We ran HSE06 on Ga3AlPd4 (Im-3m, no. 229) and found that its transverse sound velocity vt of the polycrystalline aggregate is 2.103 km/s and its ΘD (elastic) is 289.9 K.

We ran PBEsol on HfMn2Pt9 (P-3m1) and found that its transverse sound velocity vt of the polycrystalline aggregate is 2.324 km/s and its ΘD (elastic) is 314.1 K.

We ran r²SCAN on Mg2Si2P3As (C2) and found that its transverse sound velocity vt of the polycrystalline aggregate is 3.729 km/s and its ΘD (elastic) is 446.3 K.

We ran HSE06 on Mg3CdTe4 (Pmm2, no. 25) and found that its transverse sound velocity vt of the polycrystalline aggregate is 1.804 km/s and its ΘD (elastic) is 185.8 K.

We ran PET-OMat-S (machine-learned potential) on PbCsBr2Cl (Cmc2_1, no. 36) and found that its transverse sound velocity vt of the polycrystalline aggregate is 1.216 km/s and its ΘD (elastic) is 119.2 K.

We ran PBEsol on SnSi7 (Pmm2, no. 25) and found that its transverse sound velocity vt of the polycrystalline aggregate is 4.216 km/s and its ΘD (elastic) is 499.8 K.

We ran PET-OMAD-S (machine-learned potential) on TiAl3N4 (Pm-3m) and found that its transverse sound velocity vt of the polycrystalline aggregate is 7.088 km/s and its ΘD (elastic) is 1132 K.

We ran PBEsol on CdBe2Se2Te (Cmc2_1, no. 36) and found that its transverse sound velocity vt of the polycrystalline aggregate is 2.407 km/s and its ΘD (elastic) is 287.3 K.